Calculations on an O atom (bonded to 1 In, 1 Ga and 1 Zn; 3.98 Å from the defect) at interstitial H (charge +1; as a hydroxyl; nearest metals Zn at 2.5 Å, In at 2.6 Å, Zn at 2.6 Å, Ga at 2.7 Å and Zn at 2.9 Å) in a-InGaZnO$_{4}$ at a low density of 5.53 g/cm³ with r²SCAN (remark: not checked against measurements; a learned potential made the glass; the structure isn't a minimum in HSE06; includes a lasting rearrangement of the glass; without the cell's charged background, about 0.2 eV higher per unit of positive charge; with the core hole its sign may differ) yield an initial-state O 1s binding energy relative to the average for oxygen in the defect-free film of -0.38 eV and a defect-induced initial-state shift in the O 1s binding energy of the same atom of 0.06 eV.